formula & space group & system & method & remark & top zone-centre optical mode [cm⁻¹] \\
\hline
stannite Ag2ZnGeS4 & - & - & DFT-r2SCAN & without LO-TO splitting & 375 \\
Ca4Pt & Pm-3m, #221 & using the Ca4Ni cell parameters & DFT-PBEsol & without LO-TO splitting & 245 \\
InSbO4 (indium antimonate) & F-43m, #216 & - & DFT-r2SCAN & without LO-TO splitting & 958 \\
MgAgInSn & P3m1, #156 & - & DFT-HSE06 & without LO-TO splitting & 195 \\
NbCrCo & Imma, #74 & pressurized to 12 GPa & DFT-r2SCAN & without LO-TO splitting & 362 \\
OF2 (oxygen difluoride) & I41/amd, #141 & - & rVV10 & without LO-TO splitting & 922 \\
CdHgO2 & R-3m & - & DFT-r2SCAN & without LO-TO splitting & 649 \\
VCuAu2 & I-4m2, #119 & - & DFT-PBEsol & not the ground state; without LO-TO splitting & 205 \\
SnSi5 & P2/m, #10 & - & DFT-r2SCAN & without LO-TO splitting & 501 \\
ScPtGa & P63/mmc, #194 & - & DFT-PBEsol & without LO-TO splitting & 288 \\
FrCs3Cl4 & Cmmm, #65 & - & DFT-PBEsol & without LO-TO splitting & 136 \\
RuGe2 & C2/m, #12 & - & DFT-HSE06 & without LO-TO splitting & 349 \\
In3NAs2 & P3m1, #156 & ε_biax = +1% in the (10-10) plane & DFT-r2SCAN & without LO-TO splitting & 488 \\
ordered Sr0.5Ca0.5Sc2O4 & F-43m, #216 & (110) in-plane biaxial strain of +2.25%, no out-of-plane cell relaxation & DFT-PBEsol & without LO-TO splitting & 603 \\
Ti6O & P-31m, #162 & uniaxial [11-20] strain of +2%, laterally clamped & DFT-HSE06 & without LO-TO splitting & 498 \\
Cd5HgS4Te2 & P1, #1 & - & DFT-HSE06 & without LO-TO splitting & 277 \\